Computed values

With PBEsol, we obtain for MgPt4Ni4 (space group I4/mmm) a density of states within about 0.4 eV of the Fermi level of 1.378 states/eV per atom, a spin polarisation near the Fermi level of -22.44 %, a shear modulus (Hill average) of 89.50 GPa, a Young's modulus (Hill average) of 234.5 GPa, an elastic constant C11 of 312.0 GPa and an elastic constant C12 of 116.0 GPa.
With rVV10, we obtain for the As_Se defect (site 3 of 3) in PtTaSSe3 (space group P3m1) (1 in 12) a density of states within about 0.4 eV of the Fermi level of 0.517 states/eV per atom.
Calculations on BiPu4Sb3 (space group Pm-3m) with LDA yield a density of states within about 0.4 eV of the Fermi level of 3.741 states/eV per atom, a spin polarisation near the Fermi level of 94.33 %, a largest spin moment on one atom of 4.808 μB and an energy of mixing from PuBi and PuSb in the Fm-3m structure of 5.085 meV/atom.
With mBEEF, we obtain for the Hf_Y defect (next to 6 S) in Y6Se2S3 (space group C2/m) (1 in 18) a density of states within about 0.4 eV of the Fermi level of 0.591 states/eV per atom.